crystal & case & functional & remark & result \\
\hline
AlHMe2 adsorbed on bare NiAl(110) & molecularly adsorbed at 1.08 per nm² & vdW-DF2 & partly dissociated, with a bond stretched by over 18% & shortest bond from adsorbate H to surface Ni 1.59 Å \\
atomic H adsorbed on Ni/Si-terminated NiSi(111) precovered with 10.4 O per nm² & 1.16 nm² cell & rev-vdW-DF2 & the surface itself rearranges; the layer rearranges into a lower form than its reference; the layer has a lower arrangement that the search missed; the search may have missed a lower arrangement of the layer; may include a further rebuilding of the surface & shortest H–Ni bond length between adsorbate and surface 1.65 Å; shortest H–Si bond length between adsorbate and surface 1.65 Å \\
SiH(NMe2)3 adsorbed on bare Ni(111) & molecularly adsorbed at 1.20 per nm² & vdW-DF2 & at best metastable, as a reacted form is lower in r2SCAN+rVV10 & shortest bond from adsorbate H to surface Ni 1.76 Å \\
H2 adsorbed on Ni-terminated δ-Ni2Si(100) (axes b < a < c) & - & rev-vdW-DF2 & - & shortest H–Ni bond length between adsorbate and surface 1.64 Å; r(H–H) within the adsorbate 0.84 Å \\